Task: estimate the HSE03 result for a neutral Ta vacancy in Ta2Zr in Fd-3m (supercell of 24 atoms).
Answer: electronic density of states near the Fermi level (within about 0.4 eV) 1.226 states/eV per atom

Q: What does r2SCAN give for OsZnF6 in R-3?
A: The lattice parameter a is 5.010 angstrom and the c is 13.88 angstrom.

Task: estimate the HSE06 result for Al2Ga3InAsSb5 in P1.
Answer: atomic volume 28.9 Å³ per atom

Task: estimate the HSE12 result for ordered MoSe0.5Te1.5 in C2/m.
Answer: computed smallest direct gap 1.568 eV